First-principles data

According to HISS, tetragonal BNaO4V (I-4) has a calculated electronic band gap of 4.1 eV. According to SCAN, hexagonal Au2Pd3Sr (P6/mmm) has a calculated electronic band gap of 0.0 eV. According to PBEsol+DMFT, rhombohedral N2ScV (R-3m) has a calculated electronic band gap of 0.0 eV. According to DFT (PBEsol), rhombohedral GeIrSi3V3 (R3) has a calculated electronic band gap of 0.0 eV.